compound	system	functional	remark	O 1s core-level binding energy (CLBE, from the surface's pre-adsorption vacuum level, aligned to one measured peak) [eV]	O 1s relative binding energy (substrate line set to zero) [eV]	ΔBE_initial(O 1s) vs. substrate peak [eV]	O 1s XPS shift due to final-state effects, measured from the substrate's own peak [eV]
amorphous InGaZnO4 with 6.9 OH per nm²	O atom (in C2H7O3Sn; bonded to C and Sn, and to In of the surface) of the adsorbed product of the step O-Sn(OMe)3* + H2O → O-Sn(OH)(OMe)2* + MeOH (earlier: Sn(OMe)4 monomer binds at O-H and loses OMe as MeOH), coverage 0.86 per nm²	r2SCAN ΔSCF on r2SCAN+rVV10 geometries	its lab check passed, but had no case like this; one small patch, and a learned potential made the glass; the surface is metastable, as it has a lower form; the product may have lower forms	536.57	2.02	1.10	0.92